{"formula": "Pb4CaTe5", "sg": "R-3m", "xc": "SevenNet-l3i5 (machine-learned potential)", "Voigt–Reuss–Hill shear modulus [GPa]": 20.08, "isotropic Young's modulus in the Voigt–Reuss–Hill (VRH) scheme [GPa]": 50.80, "C11 [GPa]": 61.99, "C12 [GPa]": 18.91, "C13 [GPa]": 27.69, "C33 [GPa]": 51.82}
{"formula": "Fe5Co2", "sg": "C2/m", "xc": "MACE-MPA-0 (machine-learned potential)", "Voigt–Reuss–Hill shear modulus [GPa]": 97.26, "isotropic Young's modulus in the Voigt–Reuss–Hill (VRH) scheme [GPa]": 252.8, "Poisson's ratio (Voigt–Reuss–Hill average)": 0.300, "longitudinal sound velocity v_l (polycrystalline) [km s⁻¹]": 6.514, "transverse wave speed c_T in a polycrystalline solid [km s⁻¹]": 3.484, "Debye temperature from elastic constants [K]": 509.5}
{"formula": "Sc2YS", "sg": "R-3m", "xc": "SevenNet-l3i5 (machine-learned potential)", "Voigt–Reuss–Hill shear modulus [GPa]": 21.31, "isotropic Young's modulus in the Voigt–Reuss–Hill (VRH) scheme [GPa]": 56.64, "C11 [GPa]": 84.78, "C12 [GPa]": 32.72, "C13 [GPa]": 42.17, "C33 [GPa]": 96.64}
{"formula": "Sn3Ge3STe5", "sg": "Cm", "xc": "PET-OMAD-S (machine-learned potential)", "Voigt–Reuss–Hill shear modulus [GPa]": 19.41, "isotropic Young's modulus in the Voigt–Reuss–Hill (VRH) scheme [GPa]": 49.24, "Poisson's ratio (Voigt–Reuss–Hill average)": 0.269, "longitudinal sound velocity v_l (polycrystalline) [km s⁻¹]": 3.129, "transverse wave speed c_T in a polycrystalline solid [km s⁻¹]": 1.760, "Debye temperature from elastic constants [K]": 193.2}